Simulation summary

HISS gives Cl substituting for P (6-fold site) in TiCo6P4 (space group P-6m2) (1 in 12) a N(E) within ~0.4 eV of EF of 0.296 states/eV per atom.